First-principles data

Q: What does r2SCAN molecular dynamics give for the recoil ejection of O from the surface of α-cristobalite SiO2(101) with 4.9 Si-H per nm² (PKA: O with 2 O–Si bonds to the surface, depth from topmost atom: 1.34 Å, E_PKA = 12.53 eV, direction: outward normal, cell: 1.63 nm², temperature: 0 K, one trajectory)?
A: The site-projected magnetic moment of the O (atomic spheres) at 4.49 fs is 0.00 μ_B, the site-projected magnetic moment of the O (atomic spheres) at 9.61 fs is 0.00 μ_B, the site-projected magnetic moment of the O (atomic spheres) at 15 fs is 0.41 μ_B, the site-projected magnetic moment of the O (atomic spheres) at 23.51 fs is 1.13 μ_B, the site-projected magnetic moment of the O (atomic spheres) at 34.95 fs is 1.22 μ_B and the site-projected magnetic moment of the O (atomic spheres) at 51.24 fs is 1.33 μ_B.

Q: What does ωB97M-V/C-PCM//B3LYP-D4 give for the aqueous cleavage of the In-N bond of In(OH)2(H2O)-NH2 (a cluster model of InN) by OH⁻ (3 further explicit waters, etchant at 1 mol/L, hydrolysis) (remark: this method missed its lab check; includes the metal's uptake of water; the metal may hold too few waters)?
A: The relative Gibbs energy of the pre-reactive complex (25 °C, separated reactants as zero) is -37.2 kJ mol⁻¹, the ΔG(separated reactants → TS) at 25 °C for In–N rupture is -14.0 kJ mol⁻¹ and the relative free energy of the product complex (PC) at 25 °C, with the sum of the isolated reactants set to zero is -15.2 kJ mol⁻¹.

Task: estimate the RPBE//r2SCAN+rVV10 result for the reaction La(acac)* + Cl* + Hacac(g) → La(acac)2* + HCl(g) at a top La atom (originally bonded to 8 Cl) on LaCl3 (10-10) surface (periodic surface cell, 1.96 nm² in area) (remark: not checked against measurements).
Answer: ligand uptake energy (negative = exothermic) 0.41 eV

Q: What does RPBE ΔSCF on r2SCAN+rVV10 geometries give for an O atom (bonded to 2 Al and Ni of the surface; one of 2 alike) of reacted O2 (split into 2 × O (on Al and Ni)) on bare NiAl(110) (coverage 1.08 per nm²) (remark: its lab check passed, but had no case like this; other products may be lower)?
A: The O 1s core-electron binding energy (CEBE) from EF on a scale anchored to one measured line is 529.75 eV.

Q: What does r2SCAN ΔSCF give for an O atom (bonded to 1 Ta at 1.97 Å and 2 Hf at 2.02 to 2.32 Å; 2.1 Å into the amorphous HfO2 from the electrode's outer plane) in a stack of amorphous HfO2 film with TaN(001) top and bottom electrodes and 4.8 × 10¹⁴ cm⁻² of extra oxygen (remark: atoms' shifts narrowly missed their lab check; one small model of the interface; the stack has a lower, rebuilt form; the shift's zero is unsure by a few tenths of an eV)?
A: The oxygen 1s binding energy minus its average over the amorphous HfO2 region 3 to 5.5 Å away from the metal is -0.42 eV.

Task: estimate the r2SCAN+rVV10 result for Zn-Mo co-doped wurtzite AlN with 25% Zn and 8.33% Mo on the cation sites (stress-free, Al32Zn12Mo4N48 SQS supercell, one configuration).
Answer: mass per unit volume 4.238 g/cc

Q: What does DFT (LDA) give for polar orthorhombic (space group No. 29) ZrO2 co-substituted with Y (6.25% of cation sites) and Si (3.12% of cation sites) plus compensating O-site vacancies (1.56% of O sites) (zero stress, single Zr29Y2SiO63 SQS, single domain, axis 1 ∥ long axis, axis 3 ∥ P (fluorite reference)) (remark: not checked against measurements; functionals disagree widely)?
A: The 33 component of the piezoelectric stress tensor e is -0.96 C m⁻².

Q: What does rev-vdW-DF2 give for chd adsorbed on Al-terminated RuAl(100) precovered with 9.3 Al per nm² (1.07 nm² cell, chd: 1,3-cyclohexadiene) (remark: this method missed its lab check on clean surfaces)?
A: The energy of adsorption (negative = exothermic) is -1.44 eV and the adsorption energy relative to that on the clean surface (positive = destabilized) is 0.31 eV.